crystal & symmetry & case & theory & volume [Å³ per atom] \\
\hline
Ti2CGe MAX phase & P63/mmc & -1.5% uniaxial strain along [0001] & PET-OMat-S (machine-learned potential) & 13 \\
ordered WS0.5Se1.5 & P-6m2 & - & GFN1-xTB (tight binding) & 18 \\
Nb3AsP2 & Cm & Cm order with 42% unlike pairs & DFT-PBEsol & 16 \\
SnSi5Ge6 & Cm & -1.2% uniaxial strain along [100] & GFN1-xTB (tight binding) & 24 \\